Computed values

IrRuO4 [Cmmm, orthorhombic] (1/1 superlattice) was studied in DFT-PBEsol, where its enthalpy of formation equals -1.01 eV atom⁻¹. Within DFT-r2SCAN, In2C3N6 [C2/m, monoclinic] (+1.5% axial strain in the [100] direction) is found to have an energy relative to the unstrained structure of 0.458 meV atom⁻¹ and an axial stress under uniaxial loading (tensile positive) of 0.880 GPa. orthorhombic WB (+1.2% axial strain in the [010] direction) was studied in DFT-r2SCAN, where its largest B–ligand distance in the first coordination shell equals 1.857 angstrom and its mean transverse strain ε_trans equals -0.403 %. Within MACE-MPA-0 (machine-learned potential), Ta6C3N [R3] is found to have a lowest optical-branch frequency at the BZ center (negative for an imaginary mode) of 108.5 1/cm. HfNbN2 [P63/mmc, hexagonal] was studied in DFT-r2SCAN, where its computed band gap equals 0.00 eV. Within r2SCAN+rVV10, ScAuZnIn [F-43m] is found to have an enthalpy of formation of -0.52 eV atom⁻¹. Within DFT-PBEsol, LaIr [R-3m, rhombohedral] (remark: without LO-TO splitting) is found to have a top zone-centre optical mode of 213 1/cm. Ir6Zn3Al2Ga [Immm] (+1.2% shear strain between [001] and [010]) was studied in SevenNet-l3i5 (machine-learned potential) (remark: without LO-TO splitting), where its top zone-centre optical mode equals 314 1/cm.